Calculated properties

1. C2Si (P3m1), -3.6% biaxial strain in the (0001) plane: Tersoff (force field) (remark: without LO-TO splitting) top optical phonon 1387 cm-1